Relaxed structures from a DFT study of F on S's site next to Ta on Mo's site in MoS2 (P63/mmc); 2H polytype, at the measured lattice

They can include metastable forms, forms that only their symmetry keeps from distorting, and reference structures, such as a clean host or a free molecule. Many lattices were held, and may come from another functional. Learned potentials proposed many of the starting structures, and made any amorphous part.

A supercell with the defect (1 F, 39 Mo, 79 S and 1 Ta atoms), relaxed in r2SCAN:
120
Lattice="12.676 0 0 1.5845 -2.7444 -12.324 1.5845 13.7222 0" pbc="T T T"
S 3.157 -1.845 -10.813
S 6.341 -1.831 -10.812
S 9.54 -1.825 -10.8
S 4.749 0.917 -10.813
S 7.918 0.916 -10.817
S 11.095 0.889 -10.796
S 14.237 0.914 -10.814
S 3.166 3.664 -10.814
S 6.335 3.668 -10.814
S 9.505 3.662 -10.81
S 12.666 3.65 -10.803
S 4.753 6.413 -10.809
S 7.925 6.413 -10.806
S 11.089 6.408 -10.808
S 14.255 6.401 -10.811
S 3.149 9.17 -10.794
S 6.332 9.153 -10.797
S 9.523 9.162 -10.796
S 12.695 9.174 -10.798
F 12.69 -1.821 -10.462
Mo 4.762 -0.911 -9.259
Mo 7.926 -0.915 -9.263
Mo 3.171 1.839 -9.259
Mo 6.335 1.835 -9.263
Mo 9.501 1.828 -9.261
Mo 4.749 4.582 -9.258
Mo 7.921 4.579 -9.256
Mo 11.088 4.578 -9.253
Mo 14.256 4.571 -9.256
Mo 3.162 7.32 -9.258
Mo 12.675 7.323 -9.258
Ta 1.579 -0.915 -9.218
Mo 11.083 -0.913 -9.219
Mo 12.653 1.824 -9.24
Mo 6.339 7.323 -9.25
Mo 9.512 7.325 -9.25
Mo 4.74 10.052 -9.237
Mo 7.926 10.071 -9.249
Mo 11.114 10.078 -9.238
Mo 14.256 10.058 -9.218
S 1.595 0.937 -7.67
S 4.754 0.921 -7.709
S 7.914 0.919 -7.707
S 11.065 0.911 -7.688
S 3.17 3.665 -7.702
S 6.334 3.664 -7.705
S 9.501 3.659 -7.702
S 12.669 3.663 -7.696
S 4.749 6.407 -7.701
S 7.925 6.406 -7.697
S 11.093 6.407 -7.698
S 14.257 6.4 -7.703
S 3.152 9.134 -7.686
S 6.341 9.149 -7.692
S 12.695 9.136 -7.682
S 9.514 9.157 -7.694
S 4.777 11.898 -7.669
S 7.928 11.903 -7.7
S 11.089 11.919 -7.684
S 14.235 11.881 -7.654
S 1.585 -0.916 -4.634
S 4.754 -0.915 -4.634
S 7.923 -0.915 -4.633
S 11.092 -0.916 -4.635
S 3.17 1.827 -4.634
S 6.338 1.828 -4.635
S 9.506 1.829 -4.636
S 12.677 1.828 -4.636
S 1.585 4.572 -4.636
S 4.754 4.572 -4.637
S 7.923 4.572 -4.636
S 11.092 4.572 -4.636
S 3.169 7.317 -4.635
S 6.338 7.317 -4.637
S 9.508 7.318 -4.636
S 12.676 7.317 -4.635
S 4.753 10.062 -4.635
S 7.923 10.063 -4.635
S 11.093 10.063 -4.635
S 14.261 10.062 -4.633
Mo 1.584 0.914 -3.079
Mo 4.754 0.914 -3.079
Mo 7.924 0.915 -3.079
Mo 11.092 0.915 -3.084
Mo 3.17 3.658 -3.081
Mo 6.338 3.658 -3.081
Mo 9.507 3.658 -3.081
Mo 12.676 3.658 -3.081
Mo 1.585 6.402 -3.08
Mo 4.754 6.402 -3.082
Mo 7.923 6.403 -3.082
Mo 11.091 6.402 -3.081
Mo 3.169 9.147 -3.08
Mo 6.338 9.147 -3.081
Mo 9.507 9.148 -3.081
Mo 12.677 9.147 -3.08
Mo 4.754 11.892 -3.079
Mo 7.923 11.892 -3.079
Mo 11.093 11.893 -3.079
Mo 14.261 11.892 -3.079
S 3.169 1.83 -1.525
S 6.339 1.83 -1.525
S 9.511 1.828 -1.525
S 12.673 1.827 -1.525
S 1.585 4.572 -1.526
S 4.754 4.573 -1.527
S 7.923 4.574 -1.527
S 11.091 4.572 -1.526
S 3.17 7.317 -1.526
S 6.338 7.318 -1.528
S 9.507 7.318 -1.527
S 12.676 7.317 -1.526
S 1.585 10.062 -1.525
S 4.754 10.062 -1.526
S 7.923 10.062 -1.526
S 11.092 10.062 -1.526
S 3.169 12.807 -1.525
S 6.338 12.807 -1.524
S 9.508 12.807 -1.524
S 12.677 12.812 -1.524
